Compound	Symmetry	System	Method	Remark	Mean electron effective mass [m_e]	expt.
Ga8Te2Se3S3	P3m1	-	revPBE+D3(BJ)	-	0.11	-
ordered CuCl₀.₂Br₀.₈	I4/mmm	-	PBEsol+D3	doubtful	0.34	-
HfZrS4	P-3m1	-1.6% uniaxial strain along [1-100]	PBE+D3(BJ)	-	0.52	-
LaMnBiO	P4/nmm	at 4 GPa	DFT-PBEsol	doubtful: the gap is so narrow that the bands may be inverted	8.55	-
YSc2Ga2N5	Imm2	-	DFT-PBEsol	-	0.29	-
Cs₂NO₆P	Pm	(100) biaxial strain, ε = -1%	WC	-	1.14	-
vacancy-ordered double perovskite Cl₆Cs₂Sn	-	in the Tl₂SnCl₆ lattice	optB88-vdW	-	0.41	-
Al₂S₂Te	I4₁md	in the Ga₂S₂Te lattice	DFT-PBEsol	-	0.41	-
CsLiMoSe4	F-43m	-	DFT-PBEsol	-	3.29	-
NbO₈Rb₃	I-42m	(100) biaxial strain, ε = -1.5%	DFT-PBE	-	2.24	-
α-Si3N4	P31c	+1.6% biaxial strain in the (0001) plane	vdW-DF-cx	-	0.70	Si3N4 (amorphous): electron mass = 0.5 m_e (film, approximate value)
BaH₂S₂Ti	Pmm2	in the BaTiSe₂H₂ lattice	GLLB-SC	doubtful	1.07	-
BrHgI	P-4m2	-	PBE+D3(BJ)	-	0.19	-
BIn₃N₄	Cmc2₁	-	DFT (LDA)	-	0.10	-
GeSb₂SeTe₃	-	two-dimensional crystal, uniaxial strain of -1% parallel to the shortest primitive vector	DFT-PBE	doubtful: the gap is so narrow that the bands may be inverted	0.10	-
AlIn₆N₇	C2/m	-	r²SCAN+rVV10	-	0.12	-
ordered SnGe₀.₅Si₁.₅N₄	Pm	(010) biaxial strain, ε = -1%	DFT (LDA)	-	0.35	-
Al₂In₂OS₅	C2	+2% uniaxial strain parallel to [100]	DFT-PBE	-	0.14	-
LiCuO	I4/mmm	-	PBEsol+D3(BJ)	-	0.57	-
AlO₄P	Pnma	-	rSCAN	-	0.47	-
AlBiO₆Sc₂	P-6m2	-	DFT-PBEsol	-	0.68	-
ordered ScIn₀.₅Al₀.₅O₃	R3	-	DFT-r2SCAN	-	0.51	-
ordered Hf₀.₇₅Ti₀.₂₅O₂	P-4m2	-	DFT-r2SCAN	-	1.41	-
Cd₄S₃Se₃Zn₂	P3m1	-	DFT-r2SCAN	-	0.14	-
ordered SnZn₀.₅Cd₁.₅S₀.₅Se₂.₅	P3m1	-	DFT-PBE	-	0.23	-
ordered AlSb₀.₅As₀.₂₅P₀.₂₅	P-42m	-	DFT (LDA)	-	0.12	-
SSeZr	-	two-dimensional crystal	DFT-PBEsol	-	0.40	-
AlGaIn₄N₆	Cm	-3.6% uniaxial strain parallel to [100]	DFT-PBEsol	-	0.08	-
LaNaO₆Ti₂	P4/mmm	-	PBE+U	doubtful	0.72	-
ordered In₀.₂₅Ga₀.₆₂₅Al₀.₁₂₅N	Cm	biaxially strained by +4.5% in the (100) plane, cell otherwise fixed	DFT-PBE	-	0.08	-
Hf₂S₆Ti	C2/m	-	PBE+D3(BJ)	doubtful	0.62	-
Hf₂O₈SnZr	Pmm2	-	DFT-PBE	-	0.51	-